Al7Ba2CdIr2 in P2/m by GGA-PBEsol -> N(E) within ~0.4 eV of EF 0.445 states/eV per atom, GH 32.45 GPa, modulus of elasticity (Hill average) 81.66 GPa, Poisson's ratio (Voigt–Reuss–Hill average) 0.258, polycrystalline P-wave velocity 4.007 km/s, shear sound speed (polycrystalline) 2.288 km/s
ordered Hf0.6Ti0.4Se1.4Te0.6 in P3m1 by vdW-DF-C09 -> N(E) within ~0.4 eV of EF 0.345 states/eV per atom
PuRu2Si2 in Fmmm, +2.4% biaxial strain in the (001) plane by PBEsol+SOC (remark: not the ground state) -> N(E) within ~0.4 eV of EF 1.456 states/eV per atom, maximum atom-resolved spin moment 4.412 Bohr magnetons, max. abs. orbital moment on a single atom 2.773 Bohr magnetons
URh2Si2 in Fmmm, +1.5% biaxial strain in the (110) plane by PBEsol+SOC -> N(E) within ~0.4 eV of EF 1.328 states/eV per atom, maximum atom-resolved spin moment 1.383 Bohr magnetons, max. abs. orbital moment on a single atom 2.149 Bohr magnetons [expt.: unstrained URh2Si2 (ThCr2Si2 type, I4/mmm): ordered moment = 1.95 μB (for U)]
Lu6Se5 in C2/m, +1.6% biaxial strain in the (001) plane, other dimensions held by r²SCAN+D3(BJ)-ATM -> N(E) within ~0.4 eV of EF 0.542 states/eV per atom
AsCaRh in P213, at 4 GPa by GGA-PBEsol -> N(E) within ~0.4 eV of EF 0.339 states/eV per atom
Fe7Pd3 in C2/m, spins alternating (010) planes by r²SCAN+rVV10 -> N(E) within ~0.4 eV of EF 0.921 states/eV per atom, maximum atom-resolved spin moment 3.129 Bohr magnetons
KPb3 in R-3m by GGA-PBEsol (remark: doubtful) -> N(E) within ~0.4 eV of EF 0.508 states/eV per atom
C3MoTaTi2 in P-1, P-1 order with 60% unlike pairs by LDA -> N(E) within ~0.4 eV of EF 0.426 states/eV per atom
CoGeZr in Pnma, -0.5% biaxial strain in the (001) plane by GGA-PBEsol -> N(E) within ~0.4 eV of EF 0.721 states/eV per atom, energy relative to the unstrained structure 0.619 meV atom⁻¹, mean in-plane stress (negative in compression) -1.335 GPa
Co5Fe2Ni5 in C2/m by r²SCAN -> N(E) within ~0.4 eV of EF 0.807 states/eV per atom, spin polarisation near the Fermi level -67.04 %, maximum atom-resolved spin moment 2.991 Bohr magnetons
Hf5Si3 in P63/mcm by mBEEF -> N(E) within ~0.4 eV of EF 0.439 states/eV per atom
C3Ge5Si7Sn in R3m by GFN1-xTB (tight binding) -> N(E) within ~0.4 eV of EF 0.110 states/eV per atom
CoSiZr in Pnma, +1.5% biaxial strain in the (100) plane by HSE -> N(E) within ~0.4 eV of EF 0.472 states/eV per atom, energy relative to the unstrained structure 7.516 meV atom⁻¹, mean in-plane stress (negative in compression) 5.418 GPa
Ag3AuIn8 in P422 by LDA -> N(E) within ~0.4 eV of EF 0.362 states/eV per atom
CaCoIn in Pnma, at 1.5 GPa by r²SCAN+SOC -> N(E) within ~0.4 eV of EF 0.947 states/eV per atom
UAuSb2 in P4/nmm by rVV10 -> N(E) within ~0.4 eV of EF 1.341 states/eV per atom, maximum atom-resolved spin moment 2.252 Bohr magnetons
Ga2La3Rh2Zn in Cm by HSE12s -> N(E) within ~0.4 eV of EF 0.615 states/eV per atom
FeIrMoPb in R3m by r²SCAN (remark: doubtful) -> N(E) within ~0.4 eV of EF 0.697 states/eV per atom, maximum atom-resolved spin moment 3.146 Bohr magnetons
GeS4Sc5Se in C2/m, +3.6% biaxial strain in the (010) plane, other dimensions held by HSE -> N(E) within ~0.4 eV of EF 0.204 states/eV per atom, energy relative to the unstrained structure 29.07 meV atom⁻¹, mean in-plane stress (negative in compression) 5.839 GPa
Sc6SnGeTe4 in C2/m by HSE -> N(E) within ~0.4 eV of EF 0.357 states/eV per atom
Co3O3S2Sr2 in Pbam by GAM (remark: not the ground state) -> N(E) within ~0.4 eV of EF 0.693 states/eV per atom, spin polarisation near the Fermi level -73.58 %, maximum atom-resolved spin moment 2.270 Bohr magnetons
Ag7LaO12 in Im-3 by AM05 -> N(E) within ~0.4 eV of EF 0.362 states/eV per atom
CuIr6Ti5 in Immm by r²SCAN+rVV10 -> N(E) within ~0.4 eV of EF 0.638 states/eV per atom